First-principles data

Ag5Fe3F14 (R-3m) by HSE => theoretical lowest direct bandgap 2.62 eV, mass density 5.01 g cm⁻³, energy relative to competing phases 12 meV per atom
Pt$_{4}$Ga$_{7}$ (#227) by r²SCAN => V/N 18.5 Å³/atom